Simulation summary

Within HSE06+D3(BJ), Ga₈Se₅S₃ (P3m1, no. 156) is found to have a calculated width of the largest electronic gap close to EF of 1.988 eV and a calculated E_gap (HOMO-LUMO) of 1.988 eV.
TiRh₂Ge (titanium rhodium germanide) (I4/mmm, no. 139) was studied in r²SCAN+SOC, where its calculated band gap Eg equals 0.0 eV.
The point defect Pt_Au in AuCs₅O₂Se (P4/mmm, no. 123) (1 in 4) was studied in PBEsol (remark: doubtful: the run may have ended in a false, metastable or unconverged electronic or spin state), where its calculated width of the largest electronic gap close to EF equals 0.634 eV and its calculated E_gap (HOMO-LUMO) equals 0.000 eV.
AlIn₂NAs₂(100) (I4̄m2, no. 119) (5.9 Å film) was studied in HSE06, where its electron affinity equals 4.4 eV.
Within HSE06, antifluorite K2ReBr6 (Fm-3m) (remark: not the ground state) is found to have a calculated band gap Eg of 2.4 eV.
Within r2SCAN, the point defect Ge_Al (next to 4 Ag and 8 Al) in Ag-Al compound Ag₆Al₅ (Cm, no. 8) (1 in 15) is found to have a ΔE_sub of 0.6 eV.
Within r²SCAN+D3(BJ), Ga2AlTe3 (C2/m) is found to have an electron effective mass m* of 0.25 m_0.
Within vdW-DF3-opt2, the point defect In_Hf in Co₂HfSi₂ (cobalt hafnium silicide) (I4/mmm, no. 139) (1 in 5) is found to have a DOS within ~0.4 eV of EF of 0.559 states/eV per atom.
CuNi₄CoWMo (I4mm, no. 107) was studied in PET-OMat-S (machine-learned potential), where its GH equals 59.86 GPa, its Hill-averaged Young's modulus equals 164.7 GPa, its highest zone-center phonon frequency of the computed cell equals 255.2 1/cm, its energy relative to the composition-weighted average of W₂CoNi₄Cu and Mo₂CoNi₄Cu in their P4/mmm forms equals -2.549 meV atom⁻¹, its polycrystalline Poisson's ratio ν (Hill average) equals 0.375 and its longitudinal wave velocity of the polycrystalline aggregate equals 5.234 km s⁻¹.
Within HSE06, scheelite-type TcCsO₄(001) (I4₁/a, no. 88) (13.9 Å film) is found to have an E_vac − E_VBM of 8.5 eV.
The point defect Nb_Rh in CsCl-type InRh (1 in 16) was studied in GAM, where its DOS within ~0.4 eV of EF equals 0.546 states/eV per atom.
A (101)-oriented surface of Sr-Rh-Ga compound SrRhGa (P4/nmm, no. 129) (15.0 Å film) was studied in r2SCAN, where its WF equals 3.7 eV.
A (112̄0)-oriented surface of SrLaCu₂Sb₂ (strontium lanthanum copper antimonide) (P3̄m1, no. 164) (8.8 Å film) was studied in LDA, where its WF equals 3.5 eV.
Within r²SCAN+D3(BJ), Zn₃MgSeTe₃ (Cm, no. 8) is found to have an electron effective mass m* of 0.17 m_0.
Pb3SnS2Se2 (P4/mmm) was studied in rSCAN (remark: doubtful: it includes the strain energy of another functional's geometry), where its enthalpy of formation equals -0.6 eV/atom.
Within LDA, a (001)-oriented surface of Y₂Al₃Si₂ (yttrium aluminum silicide) (C2/m, no. 12) (12.9 Å film) is found to have a WF of 3.6 eV.
the La-Sc-Zr-Pt compound LaScZrPt₂ (F222, no. 22) was studied in r2SCAN, where its DOS within ~0.4 eV of EF equals 0.794 states/eV per atom, its GH equals 27.68 GPa, its Hill-averaged Young's modulus equals 76.64 GPa, its polycrystalline Poisson's ratio ν (Hill average) equals 0.384, its longitudinal wave velocity of the polycrystalline aggregate equals 3.929 km s⁻¹ and its S-wave velocity of the polycrystalline material equals 1.703 km s⁻¹.
Within LDA, the point defect Cl_Br⁰ in Li₄Cl₃Br (Pm3̄m, no. 221) (32-atom cell, from the pure elements) is found to have a formation enthalpy of -0.5 eV.
SnCd₂GeP₂As₂ (C2, no. 5) was studied in HSE06, where its electron effective mass m* equals 0.06 m_0.
The point defect Ru_Co⁰ (next to 9 Co and 3 Ni) in Ru-Co-Ni compound RuCo₂Ni (P3m1, no. 156) (36-atom cell, from the pure elements) was studied in r²SCAN+rVV10 (remark: doubtful: it includes the strain energy of another functional's geometry), where its formation enthalpy equals 0.4 eV.
Within r2SCAN, the Mg-Sc-Zr compound MgScZr₂ (Pmm2, no. 25) is found to have an a of 3.244 Å, a b lattice parameter of 4.411 Å, a lattice parameter c of 6.543 Å, a ρ of 4.465 g cm⁻³, a mean nearest-neighbor separation of 3.122 Å and a minimum interatomic distance of 3.095 Å.
Within MACE-MPA-0 (machine-learned potential), BaCoF₆ (barium cobalt fluoride) (R3̄m, no. 166) is found to have an elastic stiffness coefficient c44 of 19.34 GPa, a polycrystalline Poisson's ratio ν (Hill average) of 0.322, a longitudinal wave velocity of the polycrystalline aggregate of 3.869 km s⁻¹, a S-wave velocity of the polycrystalline material of 1.983 km s⁻¹ and a Debye temperature derived from elastic moduli of 266.8 K.
Sn₃ZnO₄ (tin zinc oxide) (Amm2, no. 38) was studied in rVV10, where its enthalpy of formation equals -1.4 eV/atom.
Within BEEF-vdW, a (001) slab of Ag-Cu compound Ag₄Cu (about 11 Å thick ({103} on the underlying tetragonal axes), with Pd for the outermost Ag) is found to have a WF of 5.0 eV.
Within r2SCAN, the point defect P_N⁰ (site 1 of 2) in Ga₆N₂P₃As (P3m1, no. 156) (36-atom cell, from the pure elements) is found to have a formation enthalpy of -1.1 eV.
Within PBEsol, the Mn-Fe compound Mn₃Fe₄ (I4/mmm, no. 139) is found to have a DOS within ~0.2 eV of EF of 1.271 states/eV per atom, a spin polarization around the Fermi energy of 48.73 %, a GH of 103.3 GPa, a Hill-averaged Young's modulus of 271.4 GPa, an elastic stiffness coefficient c11 of 329.1 GPa and an elastic stiffness coefficient c12 of 198.6 GPa.
Within PET-OMat-S (machine-learned potential), the point defect Mo_Ti (site 2 of 2) in Ti₃CrC₄ (titanium chromium carbide) (R3̄m, no. 166) (1 in 12) is found to have a ΔE_sub of 1.3 eV.
The point defect Ni_Ru in V-Mo-Ru compound V₃Mo₂Ru (P4/mmm, no. 123) (1 in 4) was studied in HSE06, where its DOS within ~0.4 eV of EF equals 0.574 states/eV per atom.
Within WC, the point defect Y_Ca in CaTiF₆ (calcium titanium fluoride) (C2/m, no. 12) (1 in 4) is found to have a ΔE_sub of -0.5 eV.
Within PBEsol, the Nb-V-Pt compound NbV₄Pt₅ (P4/mmm, no. 123) is found to have a B0 of 266 GPa.
Within MACE-MPA-0 (machine-learned potential), Nb₁₀SeO₃ (Amm2, no. 38) (remark: doubtful: it includes the strain energy of another functional's geometry) is found to have an energy relative to the composition-weighted average of Nb₅O₂ and Nb₅Se₂ in their I4/mmm forms of 86.38 meV atom⁻¹.
Within PET-OMat-S (machine-learned potential), a (101)-oriented surface of Y-Mn-Ga compound YMn₂Ga₄ (I4/mmm, no. 139) (12.1 Å film) is found to have a specific surface energy of 1.0 J/m2.